{"formula": "bare Cu(111) slab", "case": "reaction HfCp2Cl2 → Hf(C5H5)2Cl* + Cl* (HfCp2Cl2 = dichlorobis(cyclopentadienyl)hafnium) at a full inhibitor layer of acetic acid (bound by AcOH → C2H3O2* + ½ H2; 6.7 per nm²), less one molecule per cell,, surface cell area 1.48 nm²", "xc": "optB88-vdW//r2SCAN+rVV10", "remark": "not checked against measurements; the inhibitors move aside, over an unknown barrier", "apparent activation energy relative to the separated reactants [eV]": 0.94, "surface reaction barrier starting from the adsorbed state [eV]": 1.72, "ΔETS, inhibited minus uninhibited surface, each at its best site [eV]": 1.27}
{"formula": "non-crystalline Si₃N₄ with 4.3 surface NH₂ and 4.3 surface NH per square nanometer", "case": "reaction Mo(CO)6 → MoC6O6(NH2)* (in which the surface's Si-N bond parts, with what it took from the surface in brackets) at a full inhibitor layer of benzenethiol (bound by PhSH + NH2* → C6H5S* + NH3; 3.4 per nm²), less one molecule per cell,, surface cell area 1.16 nm²", "xc": "r2SCAN+rVV10", "remark": "not checked against measurements; its edge-sharing tetrahedra may be unusually reactive; one patch of a glass that a learned potential made; the slab has a lower form", "apparent activation energy relative to the separated reactants [eV]": 1.08, "surface reaction barrier starting from the adsorbed state [eV]": 1.57, "ΔETS, inhibited minus uninhibited surface, each at its best site [eV]": 0.09, "energy change of reaction from isolated reactants to adsorbed products [eV]": -0.37}
{"formula": "bare Mo(110)", "case": "reaction Ru(EtCp)2 → C14H17Ru* + H* (by C-H scission; Ru(EtCp)2 = bis(ethylcyclopentadienyl)ruthenium), 1.12 nm² cell", "xc": "r2SCAN+rVV10", "remark": "this method missed its lab check on barriers; crowded by its periodic images", "apparent activation energy relative to the separated reactants [eV]": -3.09}
{"formula": "amorphous SiO₂ with 4.1 OH per 100 Å² of surface", "case": "reaction O-H* + HfCp(NMe2)3 → O-Hf(C5H5)(NMe2)2* + HNMe2 (HfCp(NMe2)3 = (cyclopentadienyl)tris(dimethylamido)hafnium) at a full inhibitor layer of trimethoxy(phenyl)silane (bound by SiPh(OMe)3 + H* → SiC8H11O2* + CH4O; 2.1 per nm²), surface cell area 1.45 nm²", "xc": "r2SCAN+rVV10", "remark": "not checked against measurements; an unconfirmed saddle; one patch of a glass that a learned potential made; the slab has a lower form", "apparent activation energy relative to the separated reactants [eV]": 0.08, "surface reaction barrier starting from the adsorbed state [eV]": 0.85, "ΔETS, inhibited minus uninhibited surface, each at its best site [eV]": 1.67}
{"formula": "pristine TiN(100)", "case": "reaction Mo(C6H6)2 → C12H11Mo* + H* (by C-H scission, with the H going to the surface's N), surface cell area 1.16 nm²", "xc": "r2SCAN+rVV10", "remark": "this method missed its lab check on barriers; a structure isn't fully relaxed", "apparent activation energy relative to the separated reactants [eV]": 0.25}
{"formula": "hydroxylated monoclinic ZrO2(-111), with 4.5 bridging OH per nm²", "case": "reaction HfCl4 → HfCl3* + Cl*, 1.33 nm² cell", "xc": "optB88-vdW//r2SCAN+rVV10", "remark": "r2SCAN+rVV10 missed its lab check on barriers; an unconfirmed saddle; the saddle may be that of another motion", "apparent activation energy relative to the separated reactants [eV]": -1.86}
{"formula": "amorphous HfO₂ with 6.7 OH per 100 Å² of surface", "case": "reaction O-[C6H11]* + Ru(EtCp)2 → O-Ru(EtCp)* + [C6H11]EtCp (Ru(EtCp)2 = bis(ethylcyclopentadienyl)ruthenium) at a full inhibitor layer of 3-hexyne (bound by hexyne + H* → C6H11*; 2.5 per nm²), less one molecule per cell,, surface cell area 1.19 nm²", "xc": "rev-vdW-DF2//r2SCAN+rVV10", "remark": "not checked against measurements; one patch of a glass that a learned potential made", "apparent activation energy relative to the separated reactants [eV]": 2.43, "energy change of reaction from isolated reactants to adsorbed products [eV]": 1.52, "net reaction energy with reactants and products at infinite separation [eV]": 2.49}
{"formula": "bare Ru(0001)", "case": "reaction Ru(EtCp)2 → C14H17Ru* + H* (by C-H scission; Ru(EtCp)2 = bis(ethylcyclopentadienyl)ruthenium) at a full inhibitor layer of CF3COOH (bound by CF3COOH → C2O2F3* + ½ H2; 6.3 per nm²), less one molecule per cell,, 1.57 nm² cell", "xc": "rev-vdW-DF2//r2SCAN+rVV10", "remark": "not checked against measurements; the inhibitors move aside, over an unknown barrier", "apparent activation energy relative to the separated reactants [eV]": 1.47, "surface reaction barrier starting from the adsorbed state [eV]": 2.32, "ΔETS, inhibited minus uninhibited surface, each at its best site [eV]": 3.31, "energy change of reaction from isolated reactants to adsorbed products [eV]": 0.79}
{"formula": "carbon-doped oxide (SiCOH) with two CH3 for every three Si (amorphous Si₂₇C₁₈O₄₅H₅₄ model)", "case": "reaction Si-CH3 + HF → Si-F + CH4 of one molecule with one Si-CH3 bond, site selected as typical, Si–C distance 1.84 Å, first shell of 3 O and 1 C for the attacked Si, 3 H and 1 Si for the leaving C, Si–C–neighbor angles 110°, 111°, 111°", "xc": "rev-vdW-DF2 on r2SCAN+rVV10 geometries", "remark": "barely checked against measurements; the glass is a bond-switching model; probably about 0.2 eV too low, to judge by coupled cluster on molecules", "transition state energy ETS (referenced to the free gas and pristine glass) [eV]": 1.45, "E_act with respect to the molecule's most favorable state next to the bond [eV]": 1.85}
{"formula": "amorphous Al2O3 with 7.2 OH per nm²", "case": "reaction O-H* + InMe3 → O-InMe2* + CH4 (InMe3 = trimethylindium), 1.11 nm² cell", "xc": "rev-vdW-DF2//r2SCAN+rVV10", "remark": "r2SCAN+rVV10 missed its lab check on barriers; one patch of a glass that a learned potential made; the slab has a lower form", "apparent activation energy relative to the separated reactants [eV]": -0.69}
{"formula": "Si₃₀C₁₀O₅₅H₃₀ model of organosilicate glass (SiCOH) with a methyl-to-silicon ratio of 1:3", "case": "reaction Si-CH3 + NH3 → Si-NH2 + CH4 of one molecule with one Si-CH3 bond, one site picked for a low-lying product, d(Si–C) = 1.83 Å, attacked Si bound to 3 O + 1 C, leaving C to 3 H + 1 Si, ∠Si–C–X = 109°, 112°, 113°", "xc": "r2SCAN+rVV10", "remark": "barely checked against measurements; the glass is a bond-switching model; probably about 0.2 eV too low, to judge by coupled cluster on molecules", "transition state energy ETS (referenced to the free gas and pristine glass) [eV]": 1.99, "E_act with respect to the molecule's most favorable state next to the bond [eV]": 2.03}
{"formula": "Ge(100)(2×1)-Cl, one Cl atop each dimer atom", "case": "etch step (*Ge)2GeCl2 + Cl(g) → (*Ge)GeCl3 + *Ge• (Cl• breaking the Ge-Ge back bond; once the site has reacted with 1 Cl2), 1.28 nm² supercell", "xc": "r2SCAN+rVV10", "remark": "this method missed its lab check on barriers; includes the strain of a crowded layer; semilocal DFT tends to lower or remove radicals' barriers; the path was followed in a higher electronic state; without the halogen atom's spin-orbit coupling", "ETS relative to the separated reactants [eV]": -0.24}
{"formula": "clean Al₀.₅Ga₀.₅N(10-10) surface", "case": "reaction NH3(g) → NH2* + H* (dissociative adsorption; NH2 goes to the Ga atom and H to the N atom) at two bonded surface atoms (bare Ga and bare N), 1.27 nm² supercell", "xc": "HSE06-D3(BJ)//r2SCAN+rVV10", "remark": "r2SCAN+rVV10 missed its lab check on barriers; one random arrangement of the alloy", "TS energy vs. separated reactants [eV]": -0.81, "Ea,rev [eV]": 1.29}
{"formula": "bare Co(0001) slab", "case": "reaction HfCl4 → HfCl3* + Cl* at a full inhibitor layer of acetylacetone (enol) (bound by Hacac → C5H7O2* + ½ H2; 2.7 per nm²), less one molecule per cell,, surface cell area 1.47 nm²", "xc": "r2SCAN+rVV10", "remark": "not checked against measurements; from a constrained structure, not a true saddle", "apparent activation energy relative to the separated reactants [eV]": -1.88, "surface reaction barrier starting from the adsorbed state [eV]": 0.56, "ΔETS, inhibited minus uninhibited surface, each at its best site [eV]": 0.18}
{"formula": "silicon-rich hydrogenated amorphous silicon nitride (SiN:H) with 13% H (modelled as Si52N56H16)", "case": "reaction Si-Si + H2O → Si-OH + H-Si of one molecule with one Si-Si bond, at one 2.37 Å bond picked for a low product, with the attacked Si bonded to 3 N and 1 Si, and the leaving Si to 3 N and 1 Si at angles of 98°, 98° and 117° to the bond", "xc": "PBE0-D3(BJ) on r2SCAN+rVV10 geometries", "remark": "barely checked against measurements; the glass is a bond-switching model; probably about 0.2 eV too low, to judge by coupled cluster on molecules", "transition state energy ETS (referenced to the free gas and pristine glass) [eV]": 2.36, "E_act with respect to the molecule's most favorable state next to the bond [eV]": 1.95}
{"formula": "Cu₂O(100) with 5.6 bridging OH per 100 Å² (model for the native oxide on copper)", "case": "reaction [C4H9O3P]H* + MoCl5 → [C4H9O3P]MoCl4* + HCl at a full inhibitor layer of butylphosphonic acid (bound by BuPO3H2 + OH* → PC4H10O3* + H2O; 5.6 per nm²), surface cell area 1.43 nm²", "xc": "rev-vdW-DF2//r2SCAN+rVV10", "remark": "not checked against measurements; from a constrained structure, not a true saddle", "apparent activation energy relative to the separated reactants [eV]": 4.59}